crystal, space group, case, functional, ⁶⁹Ga quadrupolar coupling constant C_Q [MHz], N↑ − N↓ in the atom's Voronoi cell [electrons]
wurtzite GaN, P63mc, "Sc on Ga's site next to Zn on Ga's site, charge 0, spin 1/2, about Cs symmetry, nucleus: Ga with 4 N at 1.93 to 1.96 Å, 1.95 Å from the atom with the most spin, mean of 2 alike", r2SCAN on HSE06 geometries, 11.4, -0.004